rev-vdW-DF2 run on loss of one F atom from adsorbed SiF2N(CH3)2 to the Si/Ti-terminated Ti5Si3(0001) surface, leaving SiFN(CH3)2* and F* (remark: not checked against measurements; the program warned about an electronic state) finished: energy of reaction with all species adsorbed separately = -0.95 eV
r²SCAN on r²SCAN+rVV10 geometries run on hexagonal La2O3(0001) hydroxylated to 10.0 OH groups/nm², surface O atom (bonded to H and 2 La, and to Al of the adsorbate; donating an H bond to O; 0.2 Å above the adsorbate-free surface's top heavy atom) beside the adsorbed product of the step O-H* + AlEt3 → O-AlEt2* + C2H6, coverage = 0.83/nm2 (remark: one of several forms of this termination; the surface is metastable, as it has a lower form; the product may have lower forms) finished: Bader charge on O in the ground state = -1.51 e
PBEsol ΔSCF on HSE06 geometries run on amorphous SiO2 capped with amorphous ZrO2, Si atom (bonded to 4 O at 1.59 to 1.71 Å; 2.1 Å from the defect's centre; 1.6 Å into the amorphous SiO2 from the interface) at an O vacancy (charge +2; 0.3 Å into the amorphous ZrO2 from the interface) in a stack (remark: atoms' shifts narrowly missed their lab check; one small model of the interface; includes a wider rearrangement of the stack; atoms move off their sites; the frozen core made Si's shifts 12% too large in test molecules) finished: EB(Si 2p, with defect) − EB(Si 2p, same atom without defect) = 1.69 eV, Si 2p initial-state shift referenced to the same atom without the defect = 1.59 eV, core-hole screening contribution to the Si 2p shift with respect to the same atom in the absence of the defect = 0.10 eV
r²SCAN+rVV10 run on compacted amorphous SiO2, reaction Si-O + HCl → Si-Cl + H-O of one molecule with one Si-O bond, TS for attack on Si with 4 O ligands, at one bond of length 1.65 Å selected for a low transition state, leaving O attached to 2 Si at 116° relative to the bond (remark: the glass is a bond-switching model) finished: Bader charge on Si at the site of attack = 3.18 e, partial charge (Bader) on the leaving O = -1.48 e, q_Bader(Cl of the molecule) = -0.74 e, Bader charge q(H) of the transferred atom = 0.67 e
r²SCAN ΔSCF on r²SCAN+rVV10 geometries run on bare (111) slab of bixbyite-phase In2O3, C atom (bonded to H and 2 C) of intact adsorbed hexafluoroacetylacetone (enol), coverage = 0.56/nm2 (remark: its lab check passed, but had no case like this) finished: C 1s binding energy (referenced to the vacuum level of the adsorbate-free surface, calibrated to one measured line) = 289.39 eV
transition-state theory on r²SCAN+rVV10 with PBEsol's prefactor run on a single Os adatom on Pd(111) (remark: this method missed its lab check on barriers; functionals disagree on its spin; the slab's magnetism may be an artefact; only a scale, as the barrier is under 3 kT) finished: adatom hop rate per path along the easy diffusion direction at 250 °C = 1.4e+11 s⁻¹, adatom hop rate per path along the easy diffusion direction at 400 °C = 2.7e+11 s⁻¹
rev-vdW-DF2 run on reaction CH* → C* + H* on Si-terminated tetragonal WSi2(112) precovered with 12.1 O per nm², slab cell with a surface area of 1.24 nm² (remark: not checked against measurements; the surface itself rearranges; the layer rearranges into a higher form than its reference, and a lower one may exist; may include a further rebuilding of the surface) finished: energy of reaction with all species adsorbed separately = 0.69 eV
PBEsol run on GaN [P63mc], ordered alloy with Sc on 1 of 8 Ga sites, wurtzite, charge-neutral Ga7ScN8 supercell, space group P3m1 finished: average lattice constant a (per host unit cell) = 3.225 Å, average c-axis length normalized to the host unit cell = 5.212 Å
r2SCAN run on BN [F-43m], Hf migration by the interstitial mechanism, path: the lowest for long-range travel, charge +2 (remark: not checked against measurements) finished: migration barrier Em = 3.88 eV, ΔVm (> 0 if the migration barrier rises under compression) = -0.9 Å^3, strain derivative of the migration barrier for biaxial strain in the (001) plane (tensile positive), minimum over orientations = -78 meV/%, strain derivative of the migration barrier for biaxial strain in the (001) plane (tensile positive), maximum over orientations = 105 meV/%, minimum strain derivative of the migration barrier over orientations, uniaxial stress along [110] (tensile strain positive) = -163 meV/%, upper limit over orientations of the slope of hopping barrier versus tensile strain, uniaxial loading along [110] = 84 meV/%
r²SCAN + harmonic transition-state theory run on dangling bond on a Si atom back-bonded to two Si atoms and one O atom near the HfO2/SiO2/Si(001) interface (model 2), 0.5 Å into the Si from interface 1, the upper (001) face of Si against SiO2, total charge 0, reaction: Si• + HF → Si-F + H (remark: one path at one site in one model; the released atom ends up bonded, not free; the reactants have a lower arrangement; only H's modes are counted, with one too many at the saddle; no tunnelling; not checked against measurements) finished: KIE (kH/kD) of the forward reaction at 125 °C = 2.7, KIE (kH/kD) of the forward reaction at 400 °C = 1.7
r²SCAN molecular dynamics run on Si(100)-(2×1):Br with one Br per dimer Si atom, one impact of a neutral 50 eV Ar atom, angle of incidence 55° (normal = 0°), 1.80 Å from Br 2.1 Å above the top and 1.84 Å from Br 2.1 Å above the top, 0 K, depth below the topmost host atom, negative for positions above it (remark: one trajectory, not a mean) finished: slab KE at t = 26 fs = 0.04 eV, slab KE at t = 30.4 fs = 0.30 eV, slab KE at t = 77.1 fs = 6.45 eV, slab KE at t = 104.2 fs = 8.87 eV, slab KE at t = 133.9 fs = 20.01 eV, slab KE at t = 224.8 fs = 7.74 eV
r²SCAN with semicore states run on amorphous mixed oxide of indium, gallium and zinc in the atomic proportions 1:1:2, Zn atom (bonded to 4 O at 1.90 to 2.20 Å), pristine, quenched model 8 (remark: such values missed their lab check; a learned potential made the glass; the sign means little, as η is near 1) finished: C_Q(⁶⁷Zn) = 29.0 MHz
PBEsol on HSE06 geometries run on 2H-AlN, point defect Tc_{Al}, charge -2, spin 2, about Cs symmetry, nucleus: Al with 4 N at 1.82 to 1.91 Å, 3.01 Å from the atom with the most spin, mean of 2 alike (remark: the isotropic part lacks core polarization) finished: isotropic component of the aluminum-27 hyperfine interaction = 4.58 MHz, ²⁷Al anisotropic hyperfine constant b (A∥ = a + 2b) = 0.45 MHz
HISS run on extra O atom at an interstitial site near the amorphous HfO2/amorphous InGa3Zn2O8 interface, 0.0 Å into amorphous HfO2 from interface 2, bonded to 2 O at charge +2 and to 2 Hf + 1 In + 1 Zn at charge -2 (remark: one site in one model; the glass itself may hold the carrier; its depth differs with its charge; the same calculation in HSE06 missed its lab check) finished: trap energy ET − EV for the +2/+1 transition, with respect to the a-InGa3Zn2O8 valence band = 0.82 eV
HISS + one-dimensional multiphonon theory with HSE06 coupling run on anatase TiO2 [I41/amd], point defect Co_{Ti}, total magnetization (μB): 1 for q = 0, 2 for q = -1, metastable minimum for q = -1 (remark: the same atoms are lower as another defect; a lower electronic state was found; the host also self-traps holes; other routes probably dominate; such values missed their lab check badly, and real capture can be far faster) finished: hole trapping cross-section at 300 K, direct multiphonon mechanism, trap charge -1 before capture = 9.2e-17 cm²
r²SCAN ΔSCF on r²SCAN+rVV10 geometries run on clean NiSi(010) surface (indexed in Pnma with b as the shortest axis), O atom (bonded to C and Ti, and to Si of the surface; one of 2 alike) of intact adsorbed Ti(OiPr)4, coverage = 0.44/nm2 (remark: not checked against measurements; the thin slab distorts; the surface is metastable, as it has a lower form; partly dissociated, with a bond stretched by over 18%) finished: core-level O 1s binding-energy shift (relative to O bonded to C and Ti in gaseous Ti(OiPr)4, after adding the adsorbate-free surface's work function) = 0.65 eV, initial-state part of the O 1s shift (relative to O bonded to C and Ti in gaseous Ti(OiPr)4, after adding the adsorbate-free surface's work function) = 2.52 eV, final-state (screening) part of the O 1s shift (relative to O bonded to C and Ti in gaseous Ti(OiPr)4, after adding the adsorbate-free surface's work function) = -1.87 eV
rev-vdW-DF2 run on β-Si3N4(10-10) covered with NH2 (4.5 nm⁻²) and NH (4.5 nm⁻²), band of the Hf-Cl stretch of Cl bonded to Hf (the lower in wavenumber of 2 such; one mode per cell) at the reacting site after the step N-H* + HfCl4 → N-HfCl3* + HCl, 1.3 nm² per periodic cell (remark: not checked against measurements; the product may have lower forms; less sure, as it couples to atoms that were held) finished: IIR per cell (E ⊥ surface) = 0.2 km/mol
r²SCAN on HSE06 geometries run on B4 ZnO, (Cu_{Zn} + In_{Zn}) complex, charge +1, spin 1/2, about C1 symmetry, nucleus: O with 1 Cu at 1.91 Å and 3 Zn at 1.95 to 2.01 Å, 1.91 Å from the atom with the most spin finished: site spin magnetisation (Voronoi-cell integration) = 0.082 electrons
r²SCAN+rVV10 run on a free-standing (101) film of 6 cation layers cut from anatase (I41/amd) TiO2, 2×1 cell, bare, doped with 1 Ta for Ti and 1 N for O per 39 Å² cell, dopants in the outermost cation layer (remark: not checked against measurements) finished: mean CN_eff(Ta) = 5.8, average nearest-neighbor bond length of Ta = 1.987 Å, average Bader charge on the tantalum atoms = 2.87 e, mean cation coordination number of N = 3, average nearest-neighbor bond length of N = 1.920 Å, average Bader charge on the nitrogen atoms = -1.38 e
r2SCAN run on amorphous Ga-Zn oxide (Ga:Zn = 1:1), O atom (bonded to 1 Ga and 2 Zn; 3.15 Å from the defect) at an O vacancy holding one H (charge -1; as H on metal; the missing O was bonded to 1 Ga and 3 Zn; nearest metals Zn at 1.7 Å, Zn at 1.9 Å, Ga at 2.2 Å, Zn at 2.6 Å and Ga at 3.2 Å) (remark: such values missed their lab check; a learned potential made the glass; metals trap two of the electrons) finished: ¹⁷O quadrupole coupling constant (C_Q) = 4.67 MHz, ηQ = 0.73
PBEsol run on (La, Mo)-codoped t-Hf0.5Zr0.5O2 (P42/nmc) with dopants on 12.5% and 6.25% of cation sites, respectively, unstressed, disorder represented by a single Hf13Zr13La4Mo2O64 quasirandom cell (remark: the same calculation in r2SCAN+rVV10 missed its lab check; the tetragonal cell is distorted, and is tetragonal only on average) finished: energy relative to the polar orthorhombic Pca2_1 phase = -23.0 meV per formula unit
PBE0-D3(BJ)/SMD//B3LYP-D4 run on hydrolytic cleavage of the germanium–oxygen bond of the GeO2 model compound Ge(OH)3-OGe(OH)3 by H3O⁺ in aqueous acid, associative alternative to the lowest reaction path identified, at 1 M etchant with 2 more explicit waters (remark: this method missed its lab check; probably too high, as the hydronium must stay beside the bond) finished: ΔG‡(25 °C, largest rise from reactants or any earlier minimum) = 54.7 kJ mol⁻¹
DD-PBE0 on HSE06 geometries run on zinc-blende GaAs [F-43m], Ga on As's site next to O on As's site, charge 0, spin 1/2, about C1 symmetry, nucleus: As with 4 Ga at 2.46 to 2.52 Å, 3.77 Å from the atom with the most spin finished: ⁷⁵As nuclear quadrupole coupling constant = 31.0 MHz, site spin magnetisation (Voronoi-cell integration) = 0.075 electrons
optB88-vdW//rev-vdW-DF2 run on reaction Zr(N(CH3)2)3(Cp)* → Zr(cyclo[CCHCHCHCH])(N(CH3)2)3* + H* on Al-terminated D023-ZrAl3(110) (remark: this method puts whole depositions too far uphill) finished: energy of reaction with all species adsorbed separately = -0.49 eV
r2SCAN run on cubic Zn7MgSe8 [F-43m], point defect Be_{Mg}, ordered alloy finished: Q_Bader(Be), q = 0 = 1.64 e
r²SCAN on HSE06 geometries run on m-HfO2, (Sn_{Hf} + W_{Hf}) complex, charge -2, spin 1, about C1 symmetry, nucleus: W with 7 O at 1.97 to 2.21 Å, part of the defect and with the most spin finished: site spin magnetisation (Voronoi-cell integration) = 1.443 electrons
r²SCAN ΔSCF on r²SCAN+rVV10 geometries run on pristine Ta(110), O atom (bonded to C, and to 3 Ta of the surface) of intact adsorbed HCOOH, coverage = 0.81/nm2 finished: EB(O 1s) (EF = 0, calibrated to one experimental line) = 532.18 eV
RPBE//rev-vdW-DF2 run on the reaction MoO2* → MoO* + O* on Si-terminated Mo3Si(110) precovered with 11.8 O per nm², 1.35 nm² cell (remark: the surface itself rearranges; the layer rearranges into a higher form than its reference, and a lower one may exist; the layer has a lower arrangement that the search missed) finished: reaction barrier measured from the adsorbed reactant = 1.52 eV
RPBE//rev-vdW-DF2 run on reaction Ru(cymene)(chd)* → Ru(cymene)* + chd* on Ru(0001) precovered with 3.8 NH per nm², 1.59 nm² cell, chd: 1,3-cyclohexadiene, cymene: p-cymene (remark: the path may rise further; any barrier to entering the layer is left out; only an estimate, as no saddle converged) finished: Ea,app (from the gas-phase reactant) = 2.72 eV
HSE06 run on baddeleyite (ZrO2), (Si_{Zr} + H_{i}) complex, charge 0, spin 1/2, about C1 symmetry, nucleus: O with 1 Si at 1.63 Å and 2 Zr at 2.13 to 2.24 Å, 1.63 Å from the atom with the most spin (remark: this charge is never the stable one) finished: Fermi contact hyperfine coupling a_iso of ¹⁷O = -45.7 MHz, A_dip(¹⁷O) (A∥ = A_iso + 2A_dip) = -8.71 MHz, nuclear quadrupole coupling constant of ¹⁷O = -3.12 MHz, quadrupolar asymmetry parameter ηQ = 0.60, site spin magnetisation (Voronoi-cell integration) = 0.050 electrons, PAW-sphere s spin population of the atom = 0.005 electrons
r2SCAN run on V_N defect in the interface region of SiO2 on GaN(1-100), 0.5 Å into the GaN from interface 1, total charge +1, reaction: the N vacancy + H2 → 2 H on its cations (remark: one path at one site in one model; may include a change elsewhere in the stack; only one step of a longer route, starting from an intermediate; not checked against measurements) finished: forward energy barrier = 0.27 eV, barrier height for the reverse reaction = 1.55 eV, total-energy change from initial to final state = -1.28 eV
PBE0-D3(BJ) on r²SCAN+rVV10 geometries run on OSG network (SiCOH) of composition Si32C16O48H32 whose bridging units are 25% CH2, reaction Si-C + H2S → Si-SH + H-C of one molecule with one Si-C bond, at the bond with the lowest TS energy found (remark: barely checked against measurements; the glass is a bond-switching model; probably about 0.2 eV too low, to judge by coupled cluster on molecules) finished: Ea (from the molecule's lowest state next to the bond) = 2.40 eV